DFT results

formula & space group & system & method & remark & result \\
\hline
Ta & Im$\bar{3}$m, #229 & randomly placed Ga atoms on Ta sites, concentration of 3.0 per 100 host sites & GGA-PBEsol & - & r.m.s. atomic displacement √⟨u²⟩ relative to the lattice sites 0.02 angstrom; largest principal strain against the perfect crystal at equal volume, in any cell, uncertain by up to 2 points 0.2 % \\
free pair of neutral tantalum and lead atoms & - & lowest-energy electronic solution found, head-on encounter, energy as E$_{CM}$ & scalar-relativistic PBE0 & not checked against measurements & distance of closest approach r$_0$ at E = 300 eV 1.029 angstrom; distance of closest approach r$_0$ at E = 1000 eV 0.782 angstrom; distance of closest approach r$_0$ at E = 3000 eV 0.590 angstrom \\